Calculated properties

Calculations on HfNi2Y (P4/mmm) with PBEsol+DMFT yield a largest screened d-shell local moment in the paramagnetic phase of 0.060 μB, a highest instantaneous on-site magnetic moment of the d electrons of 1.033 μB and a quasiparticle mass enhancement factor m*/m_b of 1.143. Calculations on RePd6Au2 (C2/m) with PBEsol+DMFT yield a largest screened d-shell local moment in the paramagnetic phase of 0.036 μB, a highest instantaneous on-site magnetic moment of the d electrons of 0.767 μB and a quasiparticle mass enhancement factor m*/m_b of 1.041. Calculations on Nb2Os (P-3m1) with PBEsol+DMFT yield a largest screened d-shell local moment in the paramagnetic phase of 0.044 μB, a highest instantaneous on-site magnetic moment of the d electrons of 1.710 μB and a quasiparticle mass enhancement factor m*/m_b of 1.068. Calculations on Hf2NbS10Zr2 (P3m1) (biaxially strained by -0.5% in the (0001) plane) with PBEsol+DMFT yield a largest screened d-shell local moment in the paramagnetic phase of 0.260 μB, a highest instantaneous on-site magnetic moment of the d electrons of 1.691 μB and a quasiparticle mass enhancement factor m*/m_b of 1.185. With PBEsol+DMFT, we obtain for Y2FeAu (P4/mmm) a largest screened d-shell local moment in the paramagnetic phase of 0.872 μB, a highest instantaneous on-site magnetic moment of the d electrons of 1.913 μB and a quasiparticle mass enhancement factor m*/m_b of 1.710. With PBEsol+DMFT, we obtain for AlGaIrNi (F-43m) a largest screened d-shell local moment in the paramagnetic phase of 0.103 μB, a highest instantaneous on-site magnetic moment of the d electrons of 0.973 μB and a quasiparticle mass enhancement factor m*/m_b of 1.179. With PBEsol+DMFT, we obtain for CoNi2Pt3Si3 (Imm2) a largest screened d-shell local moment in the paramagnetic phase of 0.208 μB, a highest instantaneous on-site magnetic moment of the d electrons of 1.374 μB and a quasiparticle mass enhancement factor m*/m_b of 1.226. Calculations on CuF6Li3 (R3) with PBEsol+DMFT yield a largest screened d-shell local moment in the paramagnetic phase of 1.789 μB and a highest instantaneous on-site magnetic moment of the d electrons of 1.838 μB. Calculations on BaHfNbO6Pb (I-4m2) with PBEsol+DMFT yield a largest screened d-shell local moment in the paramagnetic phase of 0.404 μB, a highest instantaneous on-site magnetic moment of the d electrons of 1.477 μB and a quasiparticle mass enhancement factor m*/m_b of 1.390. With PBEsol+DMFT, we obtain for vanadium monoxide (VO) (R-3m) (initialized in the R-3m phase) a largest screened d-shell local moment in the paramagnetic phase of 0.522 μB, a highest instantaneous on-site magnetic moment of the d electrons of 1.785 μB and a quasiparticle mass enhancement factor m*/m_b of 1.868. Calculations on FeSc2Si2 (Immm) with PBEsol+DMFT yield a largest screened d-shell local moment in the paramagnetic phase of 0.323 μB, a highest instantaneous on-site magnetic moment of the d electrons of 1.784 μB and a quasiparticle mass enhancement factor m*/m_b of 1.198. Calculations on nickel subsulfide (Ni3S2) (Cmcm) with PBEsol+DMFT yield a largest screened d-shell local moment in the paramagnetic phase of 0.210 μB, a highest instantaneous on-site magnetic moment of the d electrons of 1.048 μB and a quasiparticle mass enhancement factor m*/m_b of 1.658.